First-principles data

Crystal, System, Method, Remark, Result
hydroxylated (0001) surface of wurtzite ZnO with 5.6 bridging OH groups per nm², "C atom (in C3H9O3Sn; bonded to 3 H and O; one of 3 alike) of the adsorbed product of the step O-H* + Sn(OMe)4 → O-Sn(OMe)3* + MeOH, at a coverage of 0.92/nm²", r²SCAN+rVV10, the slab has an unscreened polarization field; the product may have lower forms, bond length C-H 1.10 Å; bond length C-O 1.40 Å; height above the adsorbate-free surface's top heavy atom 2.0 Å
adsorbate-free (100) surface of Si0.5Ge0.5 with p(2×2)-ordered tilted dimers, "C atom (bonded to 2 H, O and C) of intact adsorbed EtOH, at a coverage of 0.82/nm²", r²SCAN+rVV10, one random arrangement of the alloy, bond length C-H 1.09 Å; bond length C-O 1.48 Å; bond length C-C 1.50 Å; height above the adsorbate-free surface's top heavy atom 1.2 Å
F/AlN(0001) at θ = 0.75 F per surface Al, "C atom (in C2H5; bonded to 2 H and C, and to Al of the surface) of reacted ZnEt2 (split into C2H5Zn (on F) and C2H5 (on Al)), at a coverage of 1.00/nm²", r²SCAN+rVV10, the slab has an unscreened polarization field; other products may be lower, bond length C-H 1.09 Å; bond length C-C 1.54 Å; bond length C-Al (to the surface) 1.99 Å; height above the adsorbate-free surface's top heavy atom 0.3 Å
beta-Si3N4 (0001) (clean surface), "C atom (in C8H12Pt; bonded to H and 2 C, and to Si of the surface) of reacted Pt(MeCp)Me3 (split into C9H15Pt (on N and Si) and H (on N)), at a coverage of 0.67/nm²", r²SCAN+rVV10, "the surface is metastable, as it has a lower form; other products may be lower", bond length C-H 1.09 Å; shortest bond length C-C 1.52 Å; longest bond length C-C 1.56 Å; bond length C-Si (to the surface) 1.88 Å; height above the adsorbate-free surface's top heavy atom 1.2 Å
OH-terminated amorphous InGaZnO4 (6.9 OH nm⁻²), "C atom (bonded to 3 H and Pt; one of 3 alike) of intact adsorbed Pt(MeCp)Me3, at a coverage of 0.86/nm²", r²SCAN+rVV10, "one small patch, and a learned potential made the glass; the surface is metastable, as it has a lower form; partly dissociated, with a bond stretched by over 18%; a bond of the surface opens", bond length C-H 1.09 Å; bond length C-Pt 2.02 Å; height above the adsorbate-free surface's top heavy atom 2.8 Å
clean Ge(100)-p(2×2) with buckled dimers, "C atom (bonded to H and 2 C, and to Ge of the surface) of intact adsorbed pyrrole, at a coverage of 0.78/nm²", r²SCAN+rVV10, -, bond length C-H 1.08 Å; shortest bond length C-C 1.41 Å; longest bond length C-C 1.44 Å; bond length C-Ge (to the surface) 2.33 Å; height above the adsorbate-free surface's top heavy atom 1.6 Å
OH-terminated amorphous SiO2 (4.1 OH nm⁻²), "C atom (in C2H5OSi; bonded to 2 H, O and C) of the adsorbed product of the step O-H* + (O)2Si(OEt)2* → (O)3Si(OEt)* + EtOH (earlier: Si(OEt)4 binds at O-H and loses OEt as EtOH, then the grafted group loses OEt as EtOH to another O-H), at a coverage of 0.69/nm²", r²SCAN+rVV10, "one small patch, and a learned potential made the glass; the surface is metastable, as it has a lower form; the product may have lower forms", bond length C-H 1.09 Å; bond length C-O 1.44 Å; bond length C-C 1.51 Å; height above the adsorbate-free surface's top heavy atom 2.1 Å
"Si(111) with a full monolayer of Cl, one bound to each top Si atom", "C atom (in C4H10AlO; bonded to 3 H and Al) of reacted AlMe2(OiPr) (split into C4H10AlClO (with Cl from the slab, with no bond to the surface) and CH3 (on Si)), at a coverage of 0.87/nm²", r²SCAN+rVV10, other products may be lower, bond length C-H 1.09 Å; bond length C-Al 1.93 Å; height above the adsorbate-free surface's top heavy atom 3.1 Å
0.25 ML O(fcc)/Ir(111)-(2×2), "C atom (bonded to H and 2 C, and to Ir of the surface) of intact adsorbed (1,3-cyclohexadiene)(methylcyclopentadienyl)iridium, at a coverage of 0.98/nm²", r²SCAN+rVV10, "partly dissociated, with a bond stretched by over 18%; a bond of the surface opens", bond length C-H 1.09 Å; shortest bond length C-C 1.46 Å; longest bond length C-C 1.55 Å; bond length C-Ir (to the surface) 2.15 Å; height above the adsorbate-free surface's top heavy atom 1.0 Å